Simulation summary

GaN(10-10) (clean surface), C atom (bonded to 2 H, C and Al; one of 2 alike) of intact adsorbed AlEt3, areal coverage of 1.01 per square nanometer by r2SCAN ΔSCF on r2SCAN+rVV10 geometries (remark: not checked against measurements; at best metastable, as a reacted form is lower) -> C 1s core-level shift vs. C bonded to 2 H, C and Al in gas-phase Al(C2H5)3 -0.82 eV, C 1s ΔBE (initial state) relative to C bonded to Al, C and 2 H in gaseous AlEt3 0.41 eV, final-state (screening) contribution to the C 1s core-level shift relative to C bonded to 2 H, C and Al in gaseous AlEt3 -1.23 eV